4H-SiC, point defect Mo_Si, 4H polytype, charge 0, spin 1, on the quasi-cubic site of Si, about C3v symmetry, nucleus: C with 4 Si at 1.88 to 1.89 Å, 4.86 Å from the atom with the most spin, mean of 3 alike by DD-PBE0 on HSE06 geometries => isotropic ¹³C hyperfine coupling constant 1.54 MHz, ¹³C anisotropic hyperfine parameter b (A∥ = a + 2b) 0.33 MHz, Voronoi spin population of the atom 0.004 electrons
diamond (C), B_C-Mg_C pair, charge +1, spin 1, about C3v symmetry, nucleus: C with 3 C at 1.48 to 1.50 Å and 1 Mg at 1.92 Å, with the most spin, mean of 3 alike by r2SCAN on HSE06 geometries (remark: in a test radical the isotropic part was over 25% off the all-electron value) => isotropic ¹³C hyperfine coupling constant 43.7 MHz, ¹³C anisotropic hyperfine parameter b (A∥ = a + 2b) 24.5 MHz